formula, case, theory, remark, formation energy at the most stable site in charge state +2 [eV], formation energy at the most stable site in charge state 0 [eV]
V_O defect in amorphous InGaZnO₄ generated with a cooling rate of 3 K/ps, "168-atom sample no. 2, Fermi level at the conduction band minimum, against ½O2", r²SCAN, a learned potential made the glass; not checked against measurements, 2.11, 2.94